{"formula": "thermal ALD of MoSi2 on Si-terminated hexagonal MoSi2(10-11) from Mo((CH3)3CN)2(N(CH3)2)2, then Si2H6", "case": "doses: 10 Pa for 2 s then 100 Pa for 10 s, with 5 s purges", "xc": "a mean-field microkinetic model on optB88-vdW//rev-vdW-DF2 (worse than guessing on published processes)", "remark": "this model missed its lab check; growth from the precursor alone may be false; the model has no sink for the precursor's carbon, so any that stays limits growth; saturation is unsure, as dense layers rebuild the surface; no growth of MoSi2, with solid Si3N4 favoured; that may be false, as this functional puts deposition too far uphill; not yet steady", "net Mo growth per cycle (100 °C) [atoms/nm²]": 0.00, "net Si growth per cycle (100 °C) [atoms/nm²]": 0.00, "net Mo growth per cycle (300 °C) [atoms/nm²]": 0.0062, "net Si growth per cycle (300 °C) [atoms/nm²]": 0.012}